Computed values

Formula & Space group & Case & experiment & Theory & Computed energy gap [eV] \\
\hline
Zr2N2BrI & Pmm2 & - & - & HSE06+D3 & 2.33 \\
Ca3In3Sn2 (001) & Cmcm & 16.3 Å film & - & DFT-HSE06 & 0.00 \\
Co2B (100) & I4/mcm & 9.8 Å film & bulk Co2B (I4/mcm): band gap = 0 eV (a metal, no gap) & HISS & 0.00 \\
Sr4RhPt (001) & C2/c & 11.1 Å film & - & WC & 0.00 \\
Ti6CrIr5 & Cmmm & - & - & HSEsol & 0.00 \\
Ti2PtAgAl2 (11-20) & P-6m2 & 4.4 Å film & - & DFT-HSE06 & 0.00 \\
HfSnPtSe6 & R3 & two-dimensional structure, 3 layers & - & optB86b-vdW & 0.81 \\
HfW3Pd4Si4 & Pm & - & - & HSE12 & 0.00 \\
RuCo2CuAl4 & I4/mmm & (100) surface, 5.9 Å film & - & HSE03 & 0.00 \\
gamma-LiFeO2 & I41/amd & (001) surface, 8.1 Å film & - & DFT-PBEsol & 0.00 \\
V3S2 & I4/mmm & sheet, 2 layers & - & PBEsol+DMFT & 0.00 \\
CaFAt & P4/nmm & - & - & HSE06+D3 & 3.94 \\